rev-vdW-DF2 predicts that cyclo[CCCH2CHCHCHCH2CH](ads) on Rh(211) has a shortest bond from adsorbate C to surface Rh of 2.00 Å and a longest C-C bond length within the adsorbate of 1.53 Å.